Calculations on a Ca3YO4(110) slab [Pm-3m] with r2SCAN yield a surface energy of 1.02 J/m2.

With HSE06, we obtain for AcPtAs [P213] a calculated least direct gap of 0.54 eV.

With r2SCAN, we obtain for GaAl2C [P3m1] a bulk modulus of 115 GPa.

Calculations on Zr5ReOs4 [C2/m] with r2SCAN yield a phonon-limited resistivity at 300 K along the best direction in r2SCAN of 2.96 μΩ cm.